First-principles data

With r2SCAN+U, we obtain for monoclinic CuPdP2O7 (space group No. 15) (remark: Some of its fitted couplings may be false, so none of these values can be relied on) a Curie Weiss temperature of 1.6 K.